DFT results

crystal, space group, method, formation energy per atom [eV atom⁻¹]
ZrSnS₄, Cmmm, DFT-PBEsol, -0.9